Computed values

DFT (PBE) predicts that zinc tin trioxide [#155] (-3.6% biaxial strain in (0001), no Poisson relaxation) has a hole mass (harmonic mean over directions) of 1.532 m_e, an energy relative to the unstrained cell of 41.97 meV/atom and a mean in-plane stress, positive in tension of -16.57 GPa.

PBE+D3(BJ) predicts that AlInO3 [#160] (keeping the GaAlO3 lattice) (remark: doubtful) has a hole mass (harmonic mean over directions) of 1.390 m_e.

PBE+D3 predicts that Ga7InSe8 [#156] has a hole mass (harmonic mean over directions) of 0.251 m_e.

GFN1-xTB (tight binding) predicts that B3NP2 [#44] (ε_biax = +3% in the (100) plane) has a hole mass (harmonic mean over directions) of 0.332 m_e, an energy relative to the unstrained cell of 28.08 meV/atom and a mean in-plane stress, positive in tension of 14.60 GPa.

revPBE+D3(BJ) gives SD-Li2PNO2 (ε_biax = +1% in the (010) plane) (remark: doubtful) a hole mass (harmonic mean over directions) of 5.210 m_e.

DFT (PBEsol) gives Mg3CdS3Te [#156] (+2% biaxial strain in (0001), no Poisson relaxation) a hole mass (harmonic mean over directions) of 0.468 m_e, an energy relative to the unstrained cell of 6.833 meV/atom and a mean in-plane stress, positive in tension of 2.164 GPa.

DFT (PBEsol) predicts that Ba3HfSn2O9 [P4/mmm] has a hole mass (harmonic mean over directions) of 1.794 m_e.

r2SCAN+rVV10 gives magnesite (magnesium carbonate) a hole mass (harmonic mean over directions) of 3.029 m_e.

DFT (PBE) gives RbLiTa2O6 [Pmm2] (+2% uniaxial strain along [100]) (remark: doubtful) a hole mass (harmonic mean over directions) of 1.777 m_e.

DFT (PBE) predicts that delafossite RhCuO2 [#166] has a hole mass (harmonic mean over directions) of 2.088 m_e.

DFT (r2SCAN) predicts that Y2O3 [Ia-3] (on the lattice of In2O3) has a hole mass (harmonic mean over directions) of 2.421 m_e.

DFT (r2SCAN) gives BaSr2Ti3O9 [P-3m1] (+1.5% biaxial strain in the (0001) plane) (remark: doubtful: the result may have an error that comes from the set-up or the analysis) a hole mass (harmonic mean over directions) of 1.254 m_e.

DFT (PBEsol) gives YCs3Br6 [#225] (remark: doubtful) a hole mass (harmonic mean over directions) of 2.438 m_e.

DFT (PBEsol) predicts that CaPb2Ti3O9 [P4mm] has a hole mass (harmonic mean over directions) of 0.673 m_e.

rev-vdW-DF2 gives alpha-disodium molybdate a hole mass (harmonic mean over directions) of 6.030 m_e.

PBE+D3(BJ) predicts that MgCdZnSe3 [P3m1] has a hole mass (harmonic mean over directions) of 0.294 m_e.